First-principles data

According to HSE, a P_N center (next to 6 Y) in trigonal YScN2 in P-3m1 (1/24 substitution) has a ΔE_sub of 3.13 eV.
According to PET-OMat-S (machine-learned potential), a Pt_Ge center in tetragonal MnGaGe in P4/nmm (1/8 substitution) has a ΔE_sub of -0.54 eV.
At the GGA-PBEsol level, a C_N center (next to 1 Hf and 5 Zr) in orthorhombic HfZr3N2 in Amm2 (1/8 substitution) shows a ΔE_sub of 2.10 eV.
According to PET-MAD-S 1.6 (machine-learned potential), a Sb_Si center (site 2 of 4) in monoclinic TiNi3Si8 in C2/m (1/24 substitution) has a ΔE_sub of 2.00 eV.
According to r²SCAN, a Cl_O center (2-fold site) in trigonal Ba3CaGe2O8 in P-3m1 (1/16 substitution) has a ΔE_sub of 3.55 eV.
According to r²SCAN, a Mn_Ta center (site 3 of 3) in monoclinic HfTa5C6 in C2/m (1/15 substitution) (remark: doubtful) has a ΔE_sub of 2.24 eV.
At the r²SCAN level, a Cd_In center in tetragonal CuInSiTe4 in I-4 (1/5 substitution) shows a ΔE_sub of 0.47 eV.
According to HSE, a Sb_Ge center (site 2 of 2) in rhombohedral Co2GeSi in R3 (1/8 substitution) (remark: doubtful: it includes the strain energy of another functional's geometry) has a ΔE_sub of 1.33 eV.